Simulation summary

Formula & System & Functional & one third of the trace of the isotropic elastic dipole tensor, Tr(P)/3, in the +2 charge state with the Fermi energy at the valence-band edge (positive if the defect expands the lattice) [eV] \\
\hline
ZB indium monophosphide & native In interstitial, lowest formation energy configuration for each q & r²SCAN & 13.8 \\